Calculated properties

1. Si(100)(2×1) with 0.5 ML OH and 0.5 ML H paired on each dimer, with OH confined to one side of the row, surface O atom (bonded to H and Si, and to Zr of the adsorbate; donating an H bond to N; level with the adsorbate-free surface's top heavy atom) beside intact adsorbed Zr(NMe2)4, adsorbate coverage of 0.85 per nm²: HSE06 ΔSCF on r²SCAN+rVV10 geometries (remark: its lab check passed, but had no case like this; at best metastable, as a reacted form is lower) EB(O 1s) (adsorbate-free surface E_vac = 0, calibrated to one experimental line) 536.43 eV
2. reactant complex of the gas-phase ligand exchange Rh(C2H4)2(acac) + AlH3 → RhH(C2H4)2 + AlH2(acac), singlet; acac: acetylacetonate: PW6B95-D3(BJ)//ωB97X-D3(BJ) (remark: not checked against measurements) 298 K enthalpy referenced to the isolated reactants -72.4 kJ mol⁻¹
3. α-cristobalite SiO2(101) surface with a single-silanol density of 4.9 nm⁻², reaction O-HfCl2(OH)* + H2O → O-HfCl(OH)2* + HCl (co-reactant's ligand exchange; following O-H* + HfCl4 → O-HfCl3* + HCl and then O-HfCl3* + H2O → O-HfCl2(OH)* + HCl; the grafted Hf is bonded to one O and one OH of the surface), slab model with a 1.63 nm² lateral cell: rev-vdW-DF2//r²SCAN+rVV10 (remark: r2SCAN+rVV10 missed its lab check on barriers) activation barrier from the adsorbed state 0.95 eV, TS energy vs. separated reactants 0.11 eV, reverse barrier from the adsorbed products 0.17 eV, overall energy barrier including desorption (largest rise from any state to a later one) 1.11 eV
4. wurtzite CoO(0001) with 5.7 bridging OH per nm² (a model of native cobalt oxide), reaction HfCl4 → HfCl3* + Cl* at a full inhibitor layer of acetic acid (bound by AcOH + OH* → C2H3O2* + H2O; 5.7 per nm²), 1.40 nm² of surface per supercell: r²SCAN+rVV10 (remark: not checked against measurements; an unconfirmed saddle) apparent activation energy relative to the separated reactants 0.34 eV, Ea from the adsorbed state 0.87 eV, TS energy on the inhibited surface relative to that on the uninhibited surface, each at its best site 3.10 eV
5. layered hexagonal (held flat) GaN with La on 8.33% of the cation sites, clamped to the wurtzite phase's (0001) plane at -3% biaxial strain, one quasi-random Ga44La4N48 cell: r²SCAN+rVV10 Bader charge of Ga (average) 1.62 e, Bader charge of La (average) 1.88 e, Bader charge of N (average) -1.65 e
6. wurtzite-structure ZnO with 50% of its cation sites occupied by Mg, (0001)-oriented film at -3% biaxial strain, single Zn24Mg24O48 special quasirandom structure: DFT (PBEsol) (remark: the same calculation in r2SCAN+rVV10 missed its lab check) ε∞ (E ⊥ c) 3.73, out-of-plane optical dielectric constant (parallel to c) 3.87
7. (111) surface of iridium with 25% of its fcc hollows occupied by oxygen in a 2×2 superstructure, C atom (bonded to 3 H and N; C-N 1.45 Å; one of 2 alike) of intact adsorbed Ta(NMe2)5, adsorbate coverage of 0.98 per nm²: PBEsol ΔSCF on r²SCAN+rVV10 geometries (remark: not checked against measurements; at best metastable, as a reacted form is lower) C 1s BE shift (adsorbate-free surface WF added, ref. C bonded to 3 H and N in PDMAT gas) -0.01 eV
8. gas-phase reaction HfCp2Cl2 + SiH3NHSiH3 → Hf(N(SiH3)2)CpCl2 + CpH, second reactant: a molecular model of an imide bridge; surface modeled: silicon nitride: transition-state theory with Eckart tunneling on ωB97M-V//ωB97X-D3(BJ) (remark: not checked against measurements) log₁₀ of the second-order rate constant (cm³ molecule⁻¹ s⁻¹) in the infinite-pressure limit at 100 °C -34.0, log₁₀ of the second-order rate constant (cm³ molecule⁻¹ s⁻¹) in the infinite-pressure limit at 200 °C -30.4, log₁₀ of the second-order rate constant (cm³ molecule⁻¹ s⁻¹) in the infinite-pressure limit at 300 °C -27.9, log₁₀ of the second-order rate constant (cm³ molecule⁻¹ s⁻¹) in the infinite-pressure limit at 400 °C -26.1
9. zinc-blende Si0.5Ge0.5 (No. 216), interstitial O atom next to P replacing Ge (O(i)–P(Ge)), an ordered alloy, charge +1, atom: O with 1 Si at 1.60 Å and 1 Ge at 1.81 Å, part of the defect: HSE06 ΔSCF on r²SCAN geometries (remark: such values missed their lab check; one k-point can split like atoms by about 0.3 eV) ΔEB(O 1s) relative to O_i (q = 0) 0.48 eV
10. Cu adatom at a close-packed Ta(110) step: transition-state theory on PBEsol (remark: the same calculation in r2SCAN+rVV10 missed its lab check on barriers; the prefactor is assumed, and may be tenfold off) step-edge exchange rate per path for adatom descent at 25 °C 3.3e-05 s⁻¹, step-edge exchange rate per path for adatom descent at 100 °C 0.072 s⁻¹, step-edge exchange rate per path for adatom descent at 250 °C 460 s⁻¹, step-edge exchange rate per path for adatom descent at 400 °C 59000 s⁻¹
11. ZnInGaO4 (No. 160), vanadium replacing Ga, ordered approximant, net defect charge +2 e: DFT (r2SCAN) vanadium–oxygen distance for the 3 closest oxygen neighbors 1.78 Å, stretching force constant between vanadium and each of its 3 nearest oxygen atoms 16.3 eV/Å², 4th shortest V–O interatomic distance 1.88 Å, V–O stretching force constant for the 4th nearest O atom 6.0 eV/Å², 5th shortest V–O interatomic distance 1.93 Å, V–O stretching force constant for the 5th nearest O atom 3.7 eV/Å²
12. SiCl4 adsorbed on chlorinated α-Al2O3(0001), with 5.1 terminal Cl and 5.1 bridging OH per nm², non-dissociative adsorption, θ = 0.73 nm⁻²: rev-vdW-DF2//r²SCAN+rVV10 (remark: not checked against measurements) adsorbate binding energy Eb (more negative = stronger binding) -0.21 eV
13. Co(Me-amd)2 adsorbed on Co/Si-terminated CoSi(100), Me-amd: N,N'-dimethylacetamidinate: r²SCAN+rVV10//rev-vdW-DF2 (remark: the same calculation in rev-vdW-DF2 missed its lab check on binding energies; the energy of spin polarization is rev-vdW-DF2's; may be bound too weakly, as this method favours another spin; the slab's lower magnetic state isn't used) harmonic-oscillator adsorption free energy at 10 Pa, 200 °C -3.00 eV, harmonic-oscillator adsorption free energy at 10 Pa, 300 °C -2.61 eV, harmonic-oscillator adsorption free energy at 10 Pa, 400 °C -2.22 eV
14. clean RuAl(110) surface, surface Ru atom (bonded to 6 Al and 4 Ru, and to Cl of the adsorbate; 0.1 Å above the adsorbate-free surface's top heavy atom) beside intact adsorbed PCl3, adsorbate coverage of 1.00 per nm²: r²SCAN on r²SCAN+rVV10 geometries (remark: at best metastable, as a reacted form is lower) net Bader charge of the ruthenium atom in the ground state -1.50 e, Bader charge of Ru with the core hole (hole charge included) -1.37 e
15. allyl cation formation by electron impact in the gas phase (e + Li(C3H5) → C3H5⁺ + Li + 2e): ωB97M-V//ωB97X-D3(BJ) (remark: not checked against measurements) thermodynamic threshold (T = 0 K) 10.23 eV
16. Pca2₁ Hf0.5Zr0.5O2 with 6.25% Zn on cation sites, compensated by vacancies on 3.12% of O sites, no applied stress, one SQS realization with cell contents Hf15Zr15Zn2O62: hybrid DFT (HSE06) mean static dielectric constant at fixed strain 23.0, static dielectric constant along the long a axis at fixed strain 19.9, εb at fixed strain (static) 23.7, static relative permittivity εr along the polar c-axis at constant strain 25.4